r²SCAN gives an interstitial Al atom (Al_i) in silicon carbodiimide nitride (space group No. 41) (remark: the spin is unsure; a lower state may be missing) a m_loc(Al), q = 0, PAW-sphere projection of 0.00 μB and a m_loc(Al), q = -4, PAW-sphere projection of 0.00 μB.

r²SCAN gives an interstitial Al atom (Al_i) in carbon (space group No. 227) (remark: the spin is unsure; a lower state may be missing) a m_loc(Al), q = +2, PAW-sphere projection of 0.00 μB, a m_loc(Al), q = 0, PAW-sphere projection of 0.02 μB and a m_loc(Al), q = -2, PAW-sphere projection of 0.01 μB.